| crystal | symmetry | system | method | remark | result |
|---|---|---|---|---|---|
| InGaZnO4 in the amorphous state | - | Ga atom (neighbours O at 1.88, 1.92, 1.97 and 2.05 Å; H at 1.63 Å; nearest metal Zn at 2.97 Å; 1.63 Å from the defect) at an O vacancy with one H 4.1 Å away (charge -1; as H on metal; the missing O was bonded to 2 Ga and 1 Zn; the metals nearest to the vacant site are In at 2.0 Å, In at 2.1 Å, In at 2.4 Å, Ga at 2.8 Å and Ga at 3.5 Å) | LAK ΔSCF on r2SCAN geometries | not checked against measurements; a learned potential made the glass; it may ionize in a larger cell; metals trap two of the electrons, and in HSE06 such forms are almost never as stable as charge +1; without the cell's charged background, about 0.2 eV higher per unit of positive charge | Ga 2p core-level binding energy shift relative to the Ga average in the defect-free film -0.48 eV |
| Al,Ta co-doped antipolar orthorhombic Pbca HfO2 with 6.25% Al and 6.25% Ta on the cation sites | - | in-plane cell vectors of the polar phase's (001) plane scaled by +2% biaxial strain, own orientation of lowest energy, one special quasi-random Hf28Al2Ta2O64 cell | r2SCAN+rVV10 | not checked against measurements | energy with respect to the monoclinic-phase film 81.5 meV per formula unit |
| amorphous 10:1:1 indium-gallium-zinc oxide | - | Zn atom (bonded to 4 O; to 5 O without the defect; 2.51 Å from the defect) at interstitial H (charge -1; as H on metal; nearest metals In at 1.9 Å, In at 2.0 Å, Zn at 2.5 Å, In at 3.0 Å and In at 3.6 Å) | r²SCAN | not checked against measurements; a learned potential made the glass; usually not the lowest form at this charge; without the cell's charged background, about 0.2 eV higher per unit of positive charge; with the core hole its sign may differ | Zn 1s XPS binding energy shift (initial-state approximation) referenced to the mean of all Zn sites in the defect-free film -0.51 eV; change in the atom's initial-state Zn 1s binding energy on introducing the defect -0.15 eV |
| decomposition of N2H4* to NH2NH* + H* over Mo(321) in the presence of coadsorbed cyclopentadienyl (Cp) at 2.4 nm⁻² | - | slab area 1.67 × 10⁻¹⁴ cm² per cell | optB88-vdW//rev-vdW-DF2 | not checked against measurements; the layer has a lower arrangement that the search missed | Δ_rE for separately adsorbed species -0.78 eV |
| gas-phase silylation Rh(acac)(cod) + SiHCl3 → Rh(SiCl3)(cod) + Hacac | - | Hacac: acetylacetone (enol), acac: acetylacetonate, cod: 1,5-cyclooctadiene | ωB97X-D3(BJ) | - | entropy of the singlet transition state for step 1 of 2 relative to the separated reactants at 298 K and 1 bar -189.4 J/(mol K); ΔZPE‡ relative to separated reactants (singlet path, step 1 of 2) 3.6 kJ/mol |
| Mg at the Σ3 (112)[1-10] symmetric tilt grain boundary in fcc Ir | - | one solute atom per 0.72 nm² | r²SCAN | not checked against measurements | ΔE_seg,FS from substitutional bulk Ir, minimum-energy site on either fracture surface, negative if bound -1.32 eV |
| gas-phase abstraction reaction of SiBr4 with GeH3 to give SiBr3 and GeH3Br | - | - | ωB97M-V//ωB97X-D3(BJ) | - | 298 K reaction enthalpy 25.3 kJ/mol; ΔG_r at 1 bar and 100 °C 16.0 kJ/mol; ΔG_r at 1 bar and 200 °C 13.3 kJ/mol; ΔG_r at 1 bar and 300 °C 10.6 kJ/mol; ΔG_r at 1 bar and 400 °C 7.9 kJ/mol |
| monoclinic ZrO2 | P21/c | complex formed by an aluminum-for-zirconium substitution and a gallium-for-zirconium substitution, charge -1, spin 1/2, about C1 symmetry, nucleus: Al with 6 O at 1.88 to 2.04 Å, part of the defect, 1.94 Å from the atom with the most spin | HSE | this charge is never the stable one; the isotropic part lacks core polarization | aluminum-27 A-tensor principal value closest to zero -21.5 MHz; intermediate-magnitude principal component of A(²⁷Al) -24.6 MHz; largest-magnitude principal component of A(²⁷Al) -24.8 MHz |
| A-type La2O3 | - | scandium-for-lanthanum substitution, charge +1, spin 1/2, about Cs symmetry, nucleus: La with 7 O at 2.34 to 2.80 Å, 2.8 Å from the atom with the most spin, mean of 2 alike | HSE | the isotropic part lacks core polarization | isotropic hyperfine constant a_iso of ¹³⁹La -12.2 MHz; lanthanum-139 axial hyperfine parameter b (with A∥ = a + 2b) -0.85 MHz |
| zinc-blende ZnSe | F-43m | vacancy of Se, net spin 1 μB at charge +1 and 0 μB at charge 0 | r²SCAN | one charge is never the lowest (negative U); one vibration describes it poorly; from an extrapolated curve; such values missed their lab check | Huang–Rhys factor S for relaxation in charge state +1 from the geometry of charge state 0 150 |
| In2O3 in the amorphous state | - | O atom (bonded to 4 In at 2.12 to 2.35 Å), pristine structure from quench run 7 | r2SCAN with semicore states | such values missed their lab check; a learned potential made the glass | ¹⁷O quadrupolar coupling constant C_Q 1.10 MHz |
| amorphous Ga-Zn oxide (Ga:Zn = 5:1) | - | O atom (bonded to 3 Ga at 1.83 to 1.94 Å), defect-free, quenched sample 8 | r2SCAN with semicore states | such values missed their lab check; a learned potential made the glass; the sign means little, as η is near 1 | ¹⁷O quadrupolar coupling constant C_Q -5.24 MHz |